First-principles data

[LDA] wurtzite-structure AlN with 16.7% of its cation sites occupied by Sc, unstressed, one Al40Sc8N48 SQS, uniform polarity inversion across the flat-layer hexagonal state (remark: not checked against measurements): energy barrier for polarization reversal = 111.7 meV per formula unit, ΔE between final and initial polarization states, E_final − E_initial, with dopants kept on their original sites = 0.9 meV per formula unit
[PBEsol] polar o-phase (Pca21) Hf0.5Zr0.5O2 containing uncompensated O vacancies at a site concentration of 3.12%, zero stress, single Hf16Zr16O62 SQS, homogeneous polarization switching via Pbcm, O ions crossing the cation planes (remark: not checked against measurements): energy barrier for polarization reversal = 129.4 meV per formula unit, ΔE between final and initial polarization states, E_final − E_initial, with dopants kept on their original sites = 1.5 meV per formula unit, spontaneous polarisation along c, taken as half the switched charge = 65.1 μC/cm2
[r²SCAN+rVV10] wurtzite-structure AlN with 16.7% of its cation sites occupied by La, (0001) film, biaxial strain ε = -1%, one Al40La8N48 quasirandom cell, lowest-lying unconstrained +P to −P path found, 48 f.u. (remark: not checked against measurements): energy barrier for polarization reversal = 48.8 meV per formula unit
[HSE06 on r²SCAN+rVV10 geometries] polar orthorhombic (Pca21) HfO2 with Ti on 6.25% of the cation sites, (001) film at -3% biaxial strain, one quasi-random Hf30Ti2O64 cell, uniform polarization reversal with the polar and spacer layers swapping roles (remark: not checked against measurements): energy barrier for polarization reversal = 85.8 meV per formula unit
[r²SCAN+rVV10] Pca2₁ HfO2 with In on 3.12% and Ta on 3.12% of the cation sites, fully relaxed, one Hf30InTaO64 SQS, lowest unconstrained polarization switching pathway found for 32 f.u. (remark: not checked against measurements): energy barrier for polarization reversal = 59.2 meV per formula unit
[HSE06 on r²SCAN+rVV10 geometries] wurtzite ZnO with Mg on 33.3% of the cation sites, (0001) film at +2% biaxial strain, one quasi-random Zn32Mg16O48 cell, lowest unconstrained path found for polarization reversal in 48 formula units (remark: not checked against measurements): energy barrier for polarization reversal = 47.9 meV per formula unit
[HSE06 on r²SCAN+rVV10 geometries] polar orthorhombic (Pca21) ZrO2 with Al on 3.12% of the cation sites and Ta on 3.12% of the cation sites, stress-free, one quasi-random Zr30AlTaO64 cell, uniform polarization reversal with the polar and spacer layers swapping roles (remark: not checked against measurements; the band's highest image may be no saddle; may be too low, as this method's own top may lie elsewhere; another path to the same state is lower): energy barrier for polarization reversal = 26.9 meV per formula unit
[r2SCAN] Sr-substituted polar orthorhombic ZrO2 with Sr on 3.12% of cation sites and 1.56% of the O sites vacant to compensate it, (111) film with ε_xx = ε_yy = 0% in the film plane, one Zr31SrO63 SQS supercell, all polar units switched together via the tetragonal phase (remark: not checked against measurements): energy barrier for polarization reversal = 37.8 meV per formula unit, ΔE between final and initial polarization states, E_final − E_initial, with dopants kept on their original sites = 24.4 meV per formula unit, spontaneous polarisation along c, taken as half the switched charge = 46.5 μC/cm2
[r²SCAN+rVV10] wurtzite-structure ZnO with 16.7% of its cation sites occupied by Mg, (0001) epitaxial film, biaxial strain of -1%, alloy modelled by one Zn40Mg8O48 SQS, spatially uniform P reversal passing through hexagonal BN-like layers (remark: not checked against measurements): energy barrier for polarization reversal = 284.6 meV per formula unit, ΔE between final and initial polarization states, E_final − E_initial, with dopants kept on their original sites = -0.1 meV per formula unit
[LDA] Zn and Si co-doped wurtzite AlN (8.33% and 8.33% of cation sites, respectively), unstressed, one Al40Zn4Si4N48 SQS, uniform polarity inversion across the flat-layer hexagonal state (remark: not checked against measurements): energy barrier for polarization reversal = 222.2 meV per formula unit, ΔE between final and initial polarization states, E_final − E_initial, with dopants kept on their original sites = 0.6 meV per formula unit, spontaneous polarisation along c, taken as half the switched charge = 137.7 μC/cm2
[PBEsol] Pca2₁ Hf0.5Zr0.5O2 with La on 6.25% and Ta on 6.25% of the cation sites, cell relaxed to zero stress, single Hf14Zr14La2Ta2O64 SQS, all units switched together via the tetragonal structure (remark: not checked against measurements): energy barrier for polarization reversal = 38.1 meV per formula unit, ΔE between final and initial polarization states, E_final − E_initial, with dopants kept on their original sites = -6.2 meV per formula unit, spontaneous polarisation along c, taken as half the switched charge = 51.9 μC/cm2
[LDA] polar orthorhombic (Pca21) ZrO2 with Ge on 6.25% of the cation sites, (111) film at 0% biaxial strain, one quasi-random Zr30Ge2O64 cell, uniform polarization reversal with the polar and spacer layers swapping roles (remark: not checked against measurements): energy barrier for polarization reversal = 16.5 meV per formula unit, ΔE between final and initial polarization states, E_final − E_initial, with dopants kept on their original sites = 0.0 meV per formula unit, spontaneous polarisation along c, taken as half the switched charge = 48.0 μC/cm2
[r²SCAN+rVV10] Gd-substituted polar orthorhombic Hf0.5Zr0.5O2 with Gd on 6.25% of cation sites and 1.56% of the O sites vacant to compensate it, (111) epitaxial film, biaxial strain of +3%, alloy modelled by one Hf15Zr15Gd2O63 SQS, spatially uniform switching by oxygen transit through the metal planes, via Pbcm (remark: not checked against measurements): energy barrier for polarization reversal = 165.5 meV per formula unit, ΔE between final and initial polarization states, E_final − E_initial, with dopants kept on their original sites = -4.6 meV per formula unit, spontaneous polarisation along c, taken as half the switched charge = 73.9 μC/cm2, out-of-plane spontaneous polarisation = 41.5 μC/cm2
[HSE06 on r²SCAN+rVV10 geometries] wurtzite GaN with B on 4.17% of the cation sites, (0001) film at +1% biaxial strain, one quasi-random Ga46B2N48 cell, uniform polarization reversal through the layered hexagonal structure (remark: not checked against measurements): energy barrier for polarization reversal = 494.0 meV per formula unit
[LDA] Zn and Mo co-doped wurtzite AlN (12.5% and 4.17% of cation sites, respectively), fully relaxed, one Al40Zn6Mo2N48 SQS, lowest unconstrained polarization switching pathway found for 48 f.u. (remark: not checked against measurements): energy barrier for polarization reversal = 88.6 meV per formula unit
[r2SCAN] polar orthorhombic (Pca21) HfO2 with Al on 6.25% of the cation sites and compensating vacancies on 1.56% of the O sites, (111) film at 0% biaxial strain, one quasi-random Hf30Al2O63 cell, uniform polarization reversal with oxygen crossing the cation planes, through Pbcm (remark: not checked against measurements): energy barrier for polarization reversal = 171.7 meV per formula unit, ΔE between final and initial polarization states, E_final − E_initial, with dopants kept on their original sites = 13.7 meV per formula unit, spontaneous polarisation along c, taken as half the switched charge = 74.0 μC/cm2
[LDA] Y-substituted polar orthorhombic Hf0.5Zr0.5O2 with Y on 6.25% of cation sites and 1.56% of the O sites vacant to compensate it, (111) film with ε_xx = ε_yy = -3% in the film plane, one Hf15Zr15Y2O63 SQS supercell, all polar units switched together via the tetragonal phase (remark: not checked against measurements): energy barrier for polarization reversal = 30.4 meV per formula unit, ΔE between final and initial polarization states, E_final − E_initial, with dopants kept on their original sites = 18.3 meV per formula unit, spontaneous polarisation along c, taken as half the switched charge = 53.7 μC/cm2
[LDA] Pca2₁ HfO2 with Y on 3.12% and Ta on 3.12% of the cation sites, zero stress, single Hf30YTaO64 SQS, homogeneous polarization switching via Pbcm, O ions crossing the cation planes (remark: not checked against measurements): energy barrier for polarization reversal = 160.1 meV per formula unit, ΔE between final and initial polarization states, E_final − E_initial, with dopants kept on their original sites = 0.1 meV per formula unit, spontaneous polarisation along c, taken as half the switched charge = 67.4 μC/cm2
[LDA] wurtzite AlN with Gd on 33.3% of the cation sites, stress-free, one quasi-random Al32Gd16N48 cell, lowest unconstrained path found for polarization reversal in 48 formula units (remark: not checked against measurements): energy barrier for polarization reversal = 29.6 meV per formula unit
[r2SCAN] HfO2, polar orthorhombic phase (Pca21), +2% biaxially strained (111) film, homogeneous polarization reversal by polar/spacer layer interchange (remark: not checked against measurements): energy barrier for polarization reversal = 41.4 meV per formula unit, spontaneous polarisation along c, taken as half the switched charge = 46.3 μC/cm2
[r2SCAN] polar orthorhombic (Pca21) ZrO2 with Ge on 6.25% of the cation sites and uncompensated vacancies on 1.56% of the O sites, stress-free, one quasi-random Zr30Ge2O63 cell, uniform polarization reversal with the polar and spacer layers swapping roles (remark: not checked against measurements): energy barrier for polarization reversal = 31.0 meV per formula unit, ΔE between final and initial polarization states, E_final − E_initial, with dopants kept on their original sites = 17.9 meV per formula unit, spontaneous polarisation along c, taken as half the switched charge = 41.1 μC/cm2
[PBEsol] Sb-substituted polar orthorhombic Hf0.5Zr0.5O2 with Sb on 6.25% of cation sites and 1.56% of the O sites vacant to compensate it, fully relaxed, one Hf15Zr15Sb2O63 SQS, lowest unconstrained polarization switching pathway found for 32 f.u. (remark: not checked against measurements): energy barrier for polarization reversal = 46.0 meV per formula unit
[r²SCAN+rVV10] Ba-substituted polar orthorhombic ZrO2 with Ba on 3.12% of cation sites and 1.56% of the O sites vacant to compensate it, (111) epitaxial film, biaxial strain of -2%, alloy modelled by one Zr31BaO63 SQS, spatially uniform switching by oxygen transit through the metal planes, via Pbcm (remark: not checked against measurements): energy barrier for polarization reversal = 108.8 meV per formula unit, ΔE between final and initial polarization states, E_final − E_initial, with dopants kept on their original sites = -5.6 meV per formula unit, spontaneous polarisation along c, taken as half the switched charge = 60.5 μC/cm2, out-of-plane spontaneous polarisation = 36.1 μC/cm2
[r2SCAN] Y,Sc-codoped polar orthorhombic (Pca2_1) HfO2 with Y on 3.12% and Sc on 3.12% of the cation sites and compensating vacancies on 1.56% of the O sites, zero stress, single Hf30YScO63 SQS, homogeneous polarization switching via Pbcm, O ions crossing the cation planes (remark: not checked against measurements): energy barrier for polarization reversal = 177.6 meV per formula unit, ΔE between final and initial polarization states, E_final − E_initial, with dopants kept on their original sites = 3.0 meV per formula unit, spontaneous polarisation along c, taken as half the switched charge = 68.4 μC/cm2
[r2SCAN] Al-substituted polar orthorhombic ZrO2 with Al on 6.25% of cation sites and 1.56% of the O sites vacant to compensate it, (001) epitaxial film, biaxial strain of -3%, alloy modelled by one Zr30Al2O63 SQS, spatially uniform switching by oxygen transit through the metal planes, via Pbcm (remark: not checked against measurements): energy barrier for polarization reversal = 106.5 meV per formula unit, ΔE between final and initial polarization states, E_final − E_initial, with dopants kept on their original sites = 17.1 meV per formula unit, spontaneous polarisation along c, taken as half the switched charge = 66.3 μC/cm2
[r²SCAN+rVV10] polar o-HfO2 co-doped with cation-site Al (3.12%) and anion-site F (1.56%), fully relaxed, one Hf31AlO63F SQS, lowest unconstrained polarization switching pathway found for 32 f.u. (remark: not checked against measurements): energy barrier for polarization reversal = 64.1 meV per formula unit
[r2SCAN] wurtzite GaN doped with O (6.25% of anion sites), charge-compensated by cation vacancies (2.08% of cation sites), free of stress, Ga47N45O3 per cell, easiest unconstrained route found for 180° polarization switching in 48 formula units (remark: not checked against measurements): energy barrier for polarization reversal = 106.4 meV per formula unit
[LDA] Zr-doped wurtzite AlN with Zr on 18.8% of cation sites and charge-compensating vacancies on 6.25% of cation sites, fully relaxed, one Al36Zr9N48 SQS, lowest unconstrained polarization switching pathway found for 48 f.u. (remark: not checked against measurements): energy barrier for polarization reversal = 60.2 meV per formula unit
[PBEsol] Pca2₁ HfO2 with La on 6.25% and Ta on 6.25% of the cation sites, mechanically free, single SQS configuration Hf28La2Ta2O64, uniform polarization flip, spacer layers turn polar and polar layers turn into spacers (remark: not checked against measurements; another path to the same state is lower): energy barrier for polarization reversal = 66.5 meV per formula unit
[HSE06 on r²SCAN+rVV10 geometries] Pca2₁ HfO2 with Al on 3.12% and Ta on 3.12% of the cation sites, cell relaxed to zero stress, single Hf30AlTaO64 SQS, all units switched together via the tetragonal structure (remark: not checked against measurements; the tetragonal structure is distorted): energy barrier for polarization reversal = 59.4 meV per formula unit
[LDA] polar orthorhombic (Pca21) HfO2 with Ce on 12.5% of the cation sites, with the dopants filling adjacent cation planes in turn, normal to the polar phase's a axis, stress-free, Hf28Ce4O64 cell, uniform polarization reversal through the tetragonal structure (remark: not checked against measurements; the tetragonal structure is no minimum here, so the path may pass by others): energy barrier for polarization reversal = 50.1 meV per formula unit, ΔE between final and initial polarization states, E_final − E_initial, with dopants kept on their original sites = -0.1 meV per formula unit, spontaneous polarisation along c, taken as half the switched charge = 53.0 μC/cm2
[HSE06 on r²SCAN+rVV10 geometries] Hf0.5Zr0.5O2, polar orthorhombic phase (Pca21), (111) epitaxial film, biaxial strain of 0%, alloy modelled by one Hf16Zr16O64 SQS, spatially uniform switching by oxygen transit through the metal planes, via Pbcm (remark: not checked against measurements): energy barrier for polarization reversal = 182.9 meV per formula unit